First-principles data

Task: estimate the transition-state theory on r2SCAN+rVV10 (no better than guessing on published processes) result for the initial uptake of tricarbonyl(1,3-cyclohexadiene)ruthenium after the inhibitor bis(dimethylamino)dimethylsilane (100 Pa; a full layer wherever it stays) on clean Cu(111) vs. SiOCH modelled as methylated a-SiO2 with 2.8 Si-CH3/nm² and 1.4 OH/nm² (precursor at 10 Pa) (remark: this method missed its lab check on sticking probabilities; first steps on ideal surfaces, not a film's selectivity; one patch of a glass that a learned potential made; the limits are for a further step that takes 1 s or no time; the slab may have a lower form; this approach missed its lab check on selectivity; uptake on SiOCH may be too high).
Answer: lower bound on the uptake rate on Cu(111) relative to that on SiOCH at 350 °C, as log10 13.9 and upper limit of log10 of the uptake rate on Cu(111) over that on SiOCH at 350 °C 16.4